First-principles data

## Sn2Ge2SeTe3 (space group Cm)
WC results
calculated VBM–CBM gap: 0.26 eV

## Pd-Au-Cu-Sn compound Pd$_{4}$AuCuSn$_{2}$ (space group Pmmm), under biaxial strain of -3% in the (001) plane
LDA results
calculated VBM–CBM gap: 0.00 eV

## MgZn3Hg2Te6 (space group C2), -1.6% biaxial strain in the (001) plane
HSE06 results
calculated VBM–CBM gap: 1.52 eV

## CrNb2AlC3 (space group R3m), on the lattice of TiNb2AlC3
OFR2 results
calculated VBM–CBM gap: 0.00 eV

## Cu-Ir-Ni-Al compound CuIrNi$_{2}$Al$_{4}$ (space group Pmm2)
LDA results
calculated VBM–CBM gap: 0.00 eV

## Mg$_{2}$Cd$_{2}$ZnS$_{5}$ (magnesium cadmium zinc sulfide) (space group P1)
HSE06 results
calculated VBM–CBM gap: 3.09 eV

## NaIn3Sb2Te2 (space group P-4m2), on the lattice of AgIn3Sb2Te2
evGW@r2SCAN results
calculated VBM–CBM gap: 1.29 eV

## cubic Laves phase Co$_{2}$Nb
vdW-DF results
calculated VBM–CBM gap: 0.00 eV
measured: band gap 0 eV (MgCu2 type, a metal, no gap)

## C$_{4}$H$_{12}$Br$_{4}$FeAs (space group F$\bar{4}$3m), strained +4.5% in shear between [001] and [110]
r2SCAN+D3(BJ) results
calculated VBM–CBM gap: 1.81 eV

## As$_{5}$Ga$_{6}$P (space group C2), +3% strain applied along the [100] axis
GW (G0W0 from PBEsol) results
calculated VBM–CBM gap: 1.18 eV

## C$_{2}$F$_{3}$N (space group P2$_{1}$/c), pressure: 1.5 GPa
LDA results
calculated VBM–CBM gap: 6.74 eV

## Re3Pt12Co (space group P4/mmm)
HSE06 results
calculated VBM–CBM gap: 0.00 eV

## Pb$_{3}$SeTe$_{2}$ (space group P$\bar{3}$m1)
evGW0@PBEsol results
calculated VBM–CBM gap: 1.02 eV

## AuInGeS4 (space group I-4), in the unit cell of AgInGeS4
HSE06 results
calculated VBM–CBM gap: 2.00 eV

## Xe (space group Fm$\bar{3}$m)
rVV10 results
calculated VBM–CBM gap: 5.73 eV
measured: Xe (solid): band gap 9.28 eV (Wannier exciton series limit, exciton absorption spectra)

## Gd-Sn compound GdSn$_{3}$ (space group P4/mmm), -0.5% strain applied along the [110] axis
r2SCAN results
calculated VBM–CBM gap: 0.00 eV

## L12-ordered CoPt$_{3}$
r2SCAN+rVV10 results
calculated VBM–CBM gap: 0.00 eV

## Ga$_{5}$InSe$_{3}$Te$_{3}$ (space group Cm), pressure: 1.5 GPa
HSEsol results
calculated VBM–CBM gap: 1.45 eV

## Ca$_{2}$MoO$_{4}$ (calcium molybdenum oxide) (space group Cmce), pressure: 8 GPa
PBEsol results
calculated VBM–CBM gap: 0.00 eV

## LiNbO3-type O$_{3}$TiZn, strained +1.5% in shear between [0001] and [1$\bar{1}$00]
PBEsol+DMFT results
calculated VBM–CBM gap: 3.95 eV
measured: unstrained O3TiZn (R-3): band gap 3.1 eV

## NiZn$_{2}$O$_{4}$ (nickel zinc oxide) (space group Imma), under biaxial strain of -0.75% in the (010) plane
HSE06 results
remark: doubtful
calculated VBM–CBM gap: 0.77 eV

## C$_{2}$CrMo$_{2}$N$_{4}$Nb$_{3}$ (space group Cm)
HSE06 results
calculated VBM–CBM gap: 0.00 eV

## Al-Ag-Zn compound AlAg$_{5}$Zn$_{2}$ (space group I4/mmm), constrained to the MgAg$_{5}$Zn$_{2}$ lattice
r2SCAN-L results
calculated VBM–CBM gap: 0.00 eV

## Nb-Al compound Nb$_{4}$Al$_{3}$ (space group I4/mmm), +3% biaxial strain in (001), no Poisson relaxation
mTASK results
calculated VBM–CBM gap: 0.00 eV

## TaSe2 (space group Fmm2), +2% biaxial strain in the (010) plane, other dimensions held
HSE06+D3(BJ) results
calculated VBM–CBM gap: 0.00 eV
measured: unstrained TaSe2 (2H, P63/mmc): band gap 0 eV (a metal, no gap)

## UBi$_{2}$O$_{6}$ (uranium bismuth oxide) (space group P$\bar{3}$m1), +1.5% biaxial strain in (0001), no Poisson relaxation
HSE06 results
calculated VBM–CBM gap: 2.79 eV

## WNi7 (space group P-6m2)
SCAN results
calculated VBM–CBM gap: 0.00 eV

## Ta7Ni (space group Im-3m)
HSE06 results
calculated VBM–CBM gap: 0.00 eV

## hexagonal Co$_{3}$N, ferromagnetic (0001) planes stacked antiferromagnetically
PBEsol+SOC results
calculated VBM–CBM gap: 0.00 eV

## Nb-Mn-Rh-Al compound NbMnRhAl (space group F$\bar{4}$3m)
r2SCAN+rVV10 results
remark: doubtful: the gap is so narrow that the bands may be crossed or inverted
calculated VBM–CBM gap: 0.14 eV

## Ag-In compound Ag$_{13}$In$_{3}$ (space group Amm2), +2% strain applied along the [100] axis
r2SCAN+SOC results
calculated VBM–CBM gap: 0.00 eV

## Y-Hf-Mn compound YHf$_{4}$Mn$_{5}$ (space group P4/mmm)
MVS results
calculated VBM–CBM gap: 0.00 eV